The vacancy-N pair (v(O)–N(O)) in ZrSiO₄ (zirconium silicate) in I4₁/amd, tetragonal (minimum-energy configuration at every charge state) was studied in HSE06 (remark: the spin is unsure; the pair may not be bound; its two charges lie on unlike sites or axes; not checked against measurements), where its CTL (-1/-3) referenced to the valence band edge, cell volume changed hydrostatically by -1.5% equals 6.399 eV, its CTL (-1/-3) referenced to the valence band edge, cell volume changed hydrostatically by +1.5% equals 6.252 eV, its defect level E(-1/-3) − Ev, (001) biaxial strain of -2% equals 6.338 eV, its defect level E(-1/-3) − Ev, (001) biaxial strain of +2% equals 6.293 eV, its thermodynamic transition level (-1/-3) relative to the valence band maximum, uniaxial stress along [100] giving -1% strain, energetically preferred orientation equals 6.332 eV and its thermodynamic transition level (-1/-3) relative to the valence band maximum, uniaxial stress along [100] giving +1% strain, energetically preferred orientation equals 6.324 eV.